DFT results

- Co(0001) carrying one adatom, reaction Co(Me2amd)* → Co(Me2amd)(g) (Me2amd = N,N'-dimethylacetamidinate) at the added Co atom (originally bonded to 3 Co), 1.31 nm² surface cell: RPBE//r2SCAN+rVV10 (remark: not checked against measurements; a state may be metastable) energy cost of releasing the etch product from the surface into the gas phase 2.65 eV
- Al adatom on free-standing 1H-MoS2 monolayer with a θ = 21.8° 5-7 tilt GB featuring S-S bonds: HSE06+rVV10 on r2SCAN+rVV10 geometries (remark: not checked against measurements; a trap on the path costs more to leave; the highest hop lies on one face, not in the crossing; leaving the opening costs more) through-plane migration barrier across the sheet from the landing site 0.29 eV
- a-In–Ga–Zn–O with cation ratio In:Ga:Zn = 3:1:2, O atom (neighbours Zn at 2.02 Å (which has 4 O), Zn at 2.02 Å (4 O), In at 2.08 Å (5 O), In at 2.10 Å (5 O); 2.67 Å from the defect) at an O vacancy (charge +2; the missing O was bonded to 4 In; nearest metals In at 2.0 Å, In at 2.3 Å, In at 2.4 Å, In at 2.4 Å and Ga at 3.3 Å): HSE06 on r2SCAN geometries (remark: such values missed their lab check; a learned potential made the glass; includes a lasting rearrangement of the glass; the sign means little, as η is near 1) oxygen-17 quadrupolar coupling C_Q 3.37 MHz, EFG tensor asymmetry 0.95
- low-density non-crystalline InGaZnO4 (mass density 4.75 g/cm³), Zn atom (bonded to 4 O at 1.91 to 2.09 Å), defect-free quenched configuration #1: LAK on r2SCAN geometries (remark: such values missed their lab check; a learned potential made the glass) electric quadrupole interaction constant C_Q(⁶⁷Zn) -25.7 MHz
- dissociation of adsorbed Ru(CH3C(O)CHC(CH2)O) into Ru* and CH3C(O)CHC(CH2)O* on Ru(10-11): harmonic transition-state theory on RPBE//rev-vdW-DF2 lg(k_fwd/s⁻¹) at 200 °C 5.1, lg(k_fwd/s⁻¹) at 300 °C 6.5, lg(k_fwd/s⁻¹) at 400 °C 7.5, log10 of the reverse rate constant in s⁻¹ at 300 °C, per site at unit coverages 5.2
- ScOs2 (space group P63/mmc), averaged over orientations, single crystal with fully diffuse surfaces: r2SCAN with spin–orbit coupling + a Boltzmann size-effect model (remark: not checked against measurements; its bulk resistivity comes from a calculation that missed its lab check; the mean free path is too short for Boltzmann transport to be reliable) ρ_film (5 nm, 295 K) 137 μΩ·cm, ρ_film (10 nm, 295 K) 129 μΩ·cm, ρ_film (20 nm, 295 K) 126 μΩ·cm, ρ_film (50 nm, 295 K) 124 μΩ·cm
- AlH(Me-amd) on Rh(111), Me-amd: N,N'-dimethylacetamidinate: RPBE//rev-vdW-DF2 (remark: the same calculation in rev-vdW-DF2 missed its lab check) reaction energy to form it from solid aluminum and gaseous CH4, NH3 and H2 2.68 eV
- a-In–Ga–Zn–O with cation ratio In:Ga:Zn = 3:2:1, O atom (bonded to 3 In and 1 Ga at 1.85 to 2.25 Å), defect-free quenched configuration #1: HSE06 on r2SCAN geometries (remark: such values missed their lab check; a learned potential made the glass) oxygen-17 quadrupolar coupling C_Q -2.82 MHz
- Cu2O(100) slab with 5.6 bridge-bonded OH per nm² (native Cu oxide model), inhibitor layer of butylphosphonic acid (bound by BuPO3H2 + OH* → PC4H10O3* + H2O), 1.43 nm² supercell: optB88-vdW//r2SCAN+rVV10 (remark: r2SCAN+rVV10 missed its lab check on layers' densities and losses) differential adsorption reaction energy per molecule, 4.2 → 4.9 molecules/nm² (negative = exothermic) -0.13 eV, differential adsorption reaction energy per molecule, 4.9 → 5.6 molecules/nm² (negative = exothermic) -1.15 eV
- amorphous H12Si108 (a-Si:H, 10 at.% H), one CO molecule: r2SCAN+rVV10 (remark: not checked against measurements; a learned potential made the glass; for the intact gas, which may also react with the glass; may be too low, as a cell with no path isn't counted; in some cells the gas is partly an ion, which semilocal DFT favours) median percolation barrier for permeation through 2 glass cells, each measured from the free gas 1.85 eV, E_perm incl. ZPE (top of easiest path through the glass vs. free gas, median of 2 cells) 1.90 eV, median percolation barrier for diffusion through 2 glass cells, each measured from its deepest site 1.72 eV, E_diff incl. ZPE (top of easiest path through the glass vs. lowest site, median of 2 cells) 1.73 eV
- polar orthorhombic (Pca21) ZrO2 with Sc on 12.5% of the cation sites and Ta on 12.5% of the cation sites, σ = 0, Zr24Sc4Ta4O64 SQS (one configuration), homogeneous P reversal through P4_2/nmc: r2SCAN+rVV10 mean anion displacement relative to the cations 0.569 angstrom, average dynamical charge per anion along the switching path -1.98 e
- neutral Cr atom interacting with a neutral Rb atom in vacuum, lowest-energy state found, with respect to the isolated atoms: scalar-relativistic LDA (remark: not checked against measurements) pair interaction energy at an interatomic distance of 1.2 Å 50.36 eV, pair interaction energy at an interatomic distance of 1.3 Å 33.08 eV, pair interaction energy at an interatomic distance of 1.4 Å 21.82 eV, pair interaction energy at an interatomic distance of 1.5 Å 14.44 eV, pair interaction energy at an interatomic distance of 1.6 Å 9.639 eV, pair interaction energy at an interatomic distance of 1.8 Å 4.120 eV
- solid Al(iPr-guan)3, molecular crystal, space group P-1, 2 formula units per primitive cell, hypothetical packing copied from the In analogue: PBE0-D4//rev-vdW-DF2 (remark: the same calculation in rev-vdW-DF2 missed its lab check on differences between like compounds) energy of sublimation in the static-lattice approximation 120.1 kJ/mol, ΔH_sub(298 K) 116.6 kJ/mol, static sublimation energy (D4 dispersion term only) 145.7 kJ/mol
- atomic N on the hydroxylated monoclinic ZrO2(-111) surface carrying 4.5 bridging OH groups per nm², coverage of 0.75 × 10¹⁴ cm⁻²: r2SCAN+rVV10 surface distortion energy 0.81 eV, interaction energy of the strained adsorbate and surface in the distortion/interaction analysis -2.39 eV, nonlocal dispersion contribution to the adsorption energy -0.13 eV, adsorption ΔZPE 0.08 eV, highest-frequency harmonic mode of the adsorbate 957 cm^-1
- Al(CH3)ClI(a) → Al(CH3)Cl(a) + I(a) on the Al-terminated (110) face of Al3Ta: RPBE//rev-vdW-DF2 (remark: this method puts whole depositions too far uphill) reaction energy with each species adsorbed separately 0.18 eV
- gas-phase reaction Ge(iBu)4 → GeH(iBu)3 + Me2C=CH2: ωB97M-V//PBE0-D3(BJ) (remark: not checked against measurements) ΔrH(298 K) 101.9 kJ/mol, ΔrG (298 K, 1 bar) 41 kJ/mol, ΔrG (500 K, 1 bar) -2 kJ/mol, ΔrG (700 K, 1 bar) -46 kJ/mol
- gas-phase dissociation Si(allyl)Cl3⁻ → SiCl3⁻ + allyl: ωB97M-V//ωB97X-D3(BJ) (remark: not checked against measurements) energy of dissociation at 0 K 0.69 eV
- gas-phase dissociation Si(OMe)(OEt) → Si(OEt) + OCH3: B2GP-PLYP-D3(BJ)//ωB97X-D3(BJ) (remark: not checked against measurements) BDE at 0 K 4.74 eV
- the gas-phase reaction CoCl3 → CoCl2 + Cl: PBE0-D3(BJ) Co-Cl bond length to the leaving ligand in the reactant 2.083 angstrom, total Wiberg-Mayer bond index to the leaving ligand 0.80, relaxed force constant of the cleaved bond, before cleavage 258 N/m, q_Bader(leaving ligand) in the reactant -0.45 e, electronic dissociation energy to unrelaxed fragments 244 kJ/mol
- low quartz (silica), complex formed by a carbon-on-oxygen substitution and a carbon-on-oxygen substitution (C_O–C_O), charge -1, spin 1/2, about C1 symmetry, nucleus: Si with 3 O at 1.62 to 1.64 Å and 1 C at 1.80 Å, 1.8 Å from the atom with the most spin: DFT-HSE06 (remark: the isotropic part lacks core polarization) ²⁹Si Fermi contact term 15.7 MHz, A_dip(²⁹Si) (A∥ = A_iso + 2A_dip) -2.37 MHz
- neutral F atom interacting with a neutral Ti atom in vacuum, lowest-energy state found, with respect to the isolated atoms: scalar-relativistic PBE0 (remark: not checked against measurements) pair interaction energy at an interatomic distance of 1.5 Å -4.404 eV
- gas-phase reaction RuCl3 + H2 → RuHCl2 + HCl: transition-state theory on r2SCAN-D4//PBE0-D3(BJ) (remark: not checked against measurements; the saddle lies below the separated products; oxidative addition wasn't searched) log10 of the pseudo-first-order rate coefficient (s⁻¹) at 200 °C under 100 Pa of the co-reactant 0.6, log10 of the pseudo-first-order rate coefficient (s⁻¹) at 300 °C under 100 Pa of the co-reactant 1.2, log10 of the pseudo-first-order rate coefficient (s⁻¹) at 400 °C under 100 Pa of the co-reactant 1.7
- a free-standing (011) film of 8 cation layers cut from monoclinic (P21/c) HfO2, with 3 NH3 taken up on each face per 37 Å² cell: r2SCAN+rVV10 (remark: not checked against measurements; sensitive to the arrangement of H) layer-resolved ECoN, cation layer 7 from the higher-E_vac surface 6.7, layer-resolved ECoN, cation layer 8 from the higher-E_vac surface 6.7
- hexagonal titanium monosulfide (TiS) (space group P-6m2, #187), r2SCAN-optimized geometry: LAK + Boltzmann transport with a constant mean free path (remark: not checked against measurements) [ρ(B) − ρ(0)]/ρ(0) (orbital, B ⊥ J, mean of three axes, Bλ = 100 T nm) 0.98 %, [ρ(B) − ρ(0)]/ρ(0) (orbital, B ⊥ J, mean of three axes, Bλ = 1000 T nm) 70 %, orbital Δρ/ρ (B ∥ I, three-axis average, Bℓ = 100 T nm) 0.039 %, orbital Δρ/ρ (B ∥ I, three-axis average, Bℓ = 1000 T nm) 1.1 %